PBEsol on r2SCAN geometries predicts that platinum impurity atoms dissolved in Os (space group P63/mmc) (remark: the same calculation in r2SCAN missed its lab check on differences between solutes) has an equilibrium activation enthalpy of vacancy-assisted diffusion, with its most stable site as the zero of energy of 6.36 eV.

r²SCAN predicts that bismuth impurity atoms dissolved in Hf (space group P63/mmc) (remark: this method missed its lab check on differences between solutes) has an equilibrium activation enthalpy of vacancy-assisted diffusion, with its most stable site as the zero of energy of 3.11 eV.